Co$_{19}$P$_{12}$Y$_5$ (space group P$\bar{6}$2m, no. 189) | r²SCAN | width of the spectral range with hyperbolic behavior: 0.00 eV | chroma in the L*a*b* color space: 4 | L* value: 77 | CIELAB red–green component: 0.00 | b* (yellowness/blueness): 4 | lowest plasma energy E$_p$ over electric-field directions: 0.78 eV
La4Sn2O (space group I4/mmm) | r²SCAN | width of the spectral range with hyperbolic behavior: 0.00 eV | chroma in the L*a*b* color space: 1 | L* value: 71 | CIELAB red–green component: -1 | b* (yellowness/blueness): 1 | lowest plasma energy E$_p$ over electric-field directions: 1.94 eV
Pr2Th3 (space group R-3m) | r²SCAN | width of the spectral range with hyperbolic behavior: 0.00 eV | chroma in the L*a*b* color space: 2 | L* value: 89 | CIELAB red–green component: -2 | b* (yellowness/blueness): -1 | lowest plasma energy E$_p$ over electric-field directions: 4.48 eV
N$_2$SiTi$_3$ (space group P6$_3$/mmc, no. 194) | r²SCAN | width of the spectral range with hyperbolic behavior: 0.00 eV | chroma in the L*a*b* color space: 9 | L* value: 83 | CIELAB red–green component: 1 | b* (yellowness/blueness): 8 | lowest plasma energy E$_p$ over electric-field directions: 3.03 eV
SeTa$_2$ (space group P6$_3$/mmc, no. 194) | r2SCAN+rVV10 | width of the spectral range with hyperbolic behavior: 0.00 eV | chroma in the L*a*b* color space: 3 | L* value: 73 | CIELAB red–green component: 1 | b* (yellowness/blueness): -3 | lowest plasma energy E$_p$ over electric-field directions: 4.11 eV
Cu$_2$HgNd$_2$ (space group P4/mbm, no. 127) | r²SCAN | width of the spectral range with hyperbolic behavior: 0.00 eV | chroma in the L*a*b* color space: 9 | L* value: 75 | CIELAB red–green component: 1 | b* (yellowness/blueness): 9 | lowest plasma energy E$_p$ over electric-field directions: 3.74 eV
Rh7Ir2 (space group P-3m1) | r²SCAN | width of the spectral range with hyperbolic behavior: 0.00 eV | chroma in the L*a*b* color space: 3 | L* value: 92 | CIELAB red–green component: -1 | b* (yellowness/blueness): 3 | lowest plasma energy E$_p$ over electric-field directions: 8.59 eV
CGa$_2$Mn$_6$ (space group P4/mmm, no. 123) | r²SCAN | width of the spectral range with hyperbolic behavior: 0.00 eV | chroma in the L*a*b* color space: 5 | L* value: 75 | CIELAB red–green component: -2 | b* (yellowness/blueness): 4 | lowest plasma energy E$_p$ over electric-field directions: 3.26 eV